Computed values

AuOBr [P21/c] / r²SCAN / electronic permittivity by r2SCAN 9.35
TaMn2B4 [Immm] / r²SCAN / density 8.99 g/cm³ / energy above competing phases -13 meV/atom / cohesive energy 6.20 eV/atom / states at Fermi level 0.24 per eV per atom
BiI2Br [Pnma] / r2SCAN+D4 (remark: or more) / hole mass in the heaviest direction 50 mₑ
HgSr [Pm-3m] / r²SCAN / width of the clear window above the lowest plasmon 0.00 eV / width of the hyperbolic range of photon energy 0.00 eV / lightness L* 86 / least plasma energy over polarisations 5.43 eV